DFT results

| compound | symmetry | case | method | remark | result |
|---|---|---|---|---|---|
| GeSi5 | Imm2 | Al substituting for Ge, 1 out of 5 | mBJ | doubtful: the k-points may have missed a band edge, or a crossing of bands | calculated largest gap near E_F 1.188 eV; calculated gap between the highest occupied and lowest unoccupied levels 0.000 eV |
| Ni2Pt3Fe | P4/mmm | - | DFT-PBEsol | - | calculated E_g 0.00 eV |
| In2PSb | R-3m | (11-20) surface, 8.0 Å film | DFT-PBEsol | - | calculated E_g 0.00 eV |
| wurtzite MgTe | - | (11-20) facet, 9.2 Å thick film | DFT-PBE | - | mean NN distance 2.760 Å; film thickness measured between the outermost atomic centers 7.308 Å; minimum atomic pair distance r_min 2.737 Å |